## hexagonal gallium nitride, S_N–V_Ga center, charge +1, spin 3/2, about C3v symmetry, nucleus: Ga with 4 N at 1.94 to 1.95 Å, 3.49 Å from the atom with the most spin, mean of 3 alike
HSE06 results
remark: the ground state is unsure
quadrupole coupling eQVzz/h of ⁶⁹Ga: 2.29 MHz
field-gradient asymmetry η: 0.10
net spin on the atom (in its Voronoi cell): -0.001 electrons
net p spin on the atom (in its PAW sphere): -0.001 electrons